AgZrO(AsO4) (C2/c, no. 15) | DFT-r2SCAN (remark: has imaginary modes) | most imaginary phonon frequency: -28 cm-1 | max. phonon frequency: 924 cm-1
Ba3CaRu2O9 (P-3m1) | DFT-r2SCAN | per-axis rms displacement of Ba atoms from equilibrium at 298 K: 0.081 Å | per-axis rms displacement of Ca atoms from equilibrium at 298 K: 0.065 Å | per-axis rms displacement of Ru atoms from equilibrium at 298 K: 0.054 Å | per-axis rms displacement of O atoms from equilibrium at 298 K: 0.089 Å